DFT results

HSE06 gives Zr2Nb3CrN6 in P3m1 (spins alternating (10-10) planes) (remark: doubtful: it includes the strain energy of another functional's geometry) an energy relative to the FM-initialized state of 58.84 meV per Cr atom. SCAN gives ScCrO4 in I41/amd (no spin) (remark: doubtful: it includes the strain energy of another functional's geometry) an energy relative to the FM-initialized state of 463.2 meV per Cr atom.